Crystal  Space group  Theory  Result
AgIn2SbTe2  Cmc21  r2SCAN with spin–orbit coupling  energy separation of the spin-split valence bands 150 meV; conduction band spin-splitting energy 60 meV; k-linear conduction-band spin-splitting coefficient 1.5 eV Å
BaP$_{3}$  C2/m  r2SCAN with spin–orbit coupling  energy separation of the spin-split valence bands 0.00 meV; linear-in-k valence-band spin-splitting parameter 0.00 eV Å; conduction band spin-splitting energy 0.00 meV; k-linear conduction-band spin-splitting coefficient 0.00 eV Å
La$_{2}$NHTe  I$\bar{4}$m2  r2SCAN with spin–orbit coupling  energy separation of the spin-split valence bands 0.00 meV; conduction band spin-splitting energy 0.00 meV
CsTlB$_{2}$H$_{8}$  R$\bar{3}$m  r2SCAN with spin–orbit coupling  energy separation of the spin-split valence bands 0.00 meV; linear-in-k valence-band spin-splitting parameter 0.00 eV Å; conduction band spin-splitting energy 0.00 meV; k-linear conduction-band spin-splitting coefficient 0.00 eV Å
CsLiThBr6  P-31c  r2SCAN with spin–orbit coupling  energy separation of the spin-split valence bands 0.00 meV; linear-in-k valence-band spin-splitting parameter 0.00 eV Å; conduction band spin-splitting energy 0.00 meV; k-linear conduction-band spin-splitting coefficient 0.00 eV Å
CoRbH$_{4}$  C2/m  r2SCAN with spin–orbit coupling  energy separation of the spin-split valence bands 0.00 meV; linear-in-k valence-band spin-splitting parameter 0.00 eV Å; conduction band spin-splitting energy 0.00 meV; k-linear conduction-band spin-splitting coefficient 0.00 eV Å
AlLaCaO$_{4}$  I4mm  r2SCAN with spin–orbit coupling  energy separation of the spin-split valence bands 0.00 meV; conduction band spin-splitting energy 0.00 meV
TaBaH$_{7}$  P2$_{1}$  r2SCAN with spin–orbit coupling  energy separation of the spin-split valence bands 44 meV; conduction band spin-splitting energy 6 meV; k-linear conduction-band spin-splitting coefficient 0.12 eV Å
SrAg2F4  Cmmm  r2SCAN with spin–orbit coupling  energy separation of the spin-split valence bands 0.00 meV; linear-in-k valence-band spin-splitting parameter 0.00 eV Å; conduction band spin-splitting energy 0.00 meV; k-linear conduction-band spin-splitting coefficient 0.00 eV Å
PtP$_{2}$S$_{6}$  C2  r2SCAN with spin–orbit coupling  energy separation of the spin-split valence bands 120 meV; conduction band spin-splitting energy 57 meV
BiRbF$_{6}$  P4$_{2}$/mcm  r2SCAN with spin–orbit coupling  energy separation of the spin-split valence bands 0.00 meV; linear-in-k valence-band spin-splitting parameter 0.00 eV Å; conduction band spin-splitting energy 0.00 meV; k-linear conduction-band spin-splitting coefficient 0.00 eV Å
Sn$_{2}$Ba$_{3}$P$_{4}$  P2$_{1}$/c  r2SCAN with spin–orbit coupling  energy separation of the spin-split valence bands 0.00 meV; linear-in-k valence-band spin-splitting parameter 0.00 eV Å; conduction band spin-splitting energy 0.00 meV; k-linear conduction-band spin-splitting coefficient 0.00 eV Å
Cs3InO3  C2/m  r2SCAN with spin–orbit coupling  energy separation of the spin-split valence bands 0.00 meV; linear-in-k valence-band spin-splitting parameter 0.00 eV Å; conduction band spin-splitting energy 0.00 meV; k-linear conduction-band spin-splitting coefficient 0.00 eV Å
NaPH  P1  r2SCAN with spin–orbit coupling  energy separation of the spin-split valence bands 3 meV; conduction band spin-splitting energy 3 meV
Ag$_{2}$BaSiO$_{4}$  I222  r2SCAN with spin–orbit coupling  energy separation of the spin-split valence bands 0.00 meV; conduction band spin-splitting energy 0.00 meV
CsGeF5  Imma  r2SCAN with spin–orbit coupling  energy separation of the spin-split valence bands 0.00 meV; linear-in-k valence-band spin-splitting parameter 0.00 eV Å; conduction band spin-splitting energy 0.00 meV; k-linear conduction-band spin-splitting coefficient 0.00 eV Å